GGA-PBEsol predicts that Mn₂FeGa (P4/mmm) has a density of states within about 0.2 eV of the Fermi level of 0.826 states/eV per atom, a mean Fermi velocity of 2.532 10⁵ m/s, a spin polarisation near the Fermi level of 0.09 %, a largest spin moment on one atom of 1.914 μB, a magnetocrystalline anisotropy (positive for an easy axis) of 0.117 meV/atom and a magnetocrystalline anisotropy per volume (positive for an easy axis) of 1.615 MJ/m³.